Computed values

PBE0-D3(BJ) predicts that gaseous Ag(OEt) has an Ag-O bond length (central atom to ligand) of 2.028 angstrom, a partial charge on the central Ag from IAO population analysis of 0.59 e and a q_Bader(Ag), central atom of 0.55 e.
PBE0-D3(BJ) gives gaseous [Ag(OEt)]2 an Ag-O bond length (central atom to ligand) of 2.221 angstrom, a partial charge on the central Ag from IAO population analysis of 0.67 e, a q_Bader(Ag), central atom of 0.61 e and an intramolecular distance between the two central atoms of 2.822 angstrom.